Calculated properties

formula; case; functional; remark; result
Ge_Nb in NbSi2(10-12) (Si-terminated, site depth 1.2 Å); optimized geometry has Ge off its nominal site; rev-vdW-DF2; this method missed its lab check on pure metals; "substitution energy (Ge taken from solid Ge, Nb returned to solid Nb) 2.08 eV; segregation energy (from the like site 4.1 Å deep, negative if this site is favored) -2.20 eV"
N in place of one Ti atom 0.2 Å below the TiN(100) surface; optimized geometry has N off its nominal site; BEEF-vdW on rescaled rev-vdW-DF2 geometries; "the same calculation in rev-vdW-DF2 missed its lab check on pure metals; metastable, as the impurity lies over 1 eV lower away from the site"; substitution energy (N taken from gaseous NH3 minus 3/2 H2, Ti returned to solid Ti) 6.50 eV
Sn_Ta in TaSi2(10-12) (Si-terminated, site depth 4.2 Å); -; BEEF-vdW on rescaled rev-vdW-DF2 geometries; "the same calculation in rev-vdW-DF2 missed its lab check on pure metals; metastable, as a structure with a displaced host atom lies lower"; substitution energy (Sn taken from solid α-Sn, Ta returned to solid Ta) 5.01 eV
Zn in place of one Mo atom 1.7 Å below the Si-terminated hexagonal MoSi2(10-11) surface; Zn relaxes off the site; BEEF-vdW on rescaled rev-vdW-DF2 geometries; the same calculation in rev-vdW-DF2 missed its lab check on pure metals; "substitution energy (Zn taken from solid Zn, Mo returned to solid Mo) 1.99 eV; segregation energy (from the like site 4.6 Å deep, negative if this site is favored) -1.47 eV"